Calculated properties

hydroxylated (-111) surface of monoclinic HfO2 with 2.3 terminal and 2.3 bridging OH groups per nm², Hf atom (in C12H14Hf; bonded to 10 C, and to 2 O of the surface) of the adsorbed product of the step O-H* + O-Hf(MeCp)2(OMe)* → (O)2Hf(MeCp)2* + MeOH (earlier: Hf(MeCp)2Me(OMe) binds at O-H and loses Me as CH4), adsorption density 0.76 nm⁻² by HSE06 ΔSCF on r2SCAN+rVV10 geometries (remark: its lab check passed, but had no case like this; the product may have lower forms; less sure for a transition metal in a compound) -> ΔEB(Hf 4f7/2) relative to the substrate line -0.10 eV
(101) face of alpha-cristobalite SiO2 carrying 4.9 hydroxyls per square nanometre as single silanols, Hf atom (in C5H7HfO2; bonded to 2 O and 5 C, and to O of the surface) of the adsorbed product of the step O-Hf(C5H5)(NMe2)(OH)* + H2O → O-Hf(C5H5)(OH)2* + HNMe2 (earlier: HfCp(NMe2)3 binds at O-H and loses NMe2 as HNMe2, then H2O replaces the grafted group's NMe2 with OH, releasing HNMe2), adsorption density 0.61 nm⁻² by PBEsol ΔSCF on r2SCAN+rVV10 geometries (remark: not checked against measurements; the product may have lower forms; less sure for a transition metal in a compound) -> Hf 4f7/2 binding energy shift with respect to Hf coordinated by 3 N and 5 C in gas-phase CpHf(NMe2)3 1.90 eV